ωB97X-D3(BJ) gives the reactant complex of the gas-phase abstraction TaH3Cp2 + NH2 → TaH2Cp2 + NH3 (multiplicity = 2) a Ta-H distance (bond that the reaction breaks) of 1.76 Å, a Ta-H Mayer bond order (bond that the reaction breaks) of 0.88, a N-H distance (bond that the reaction forms) of 3.05 Å and a N-H Mayer bond order (bond that the reaction forms) of 0.00.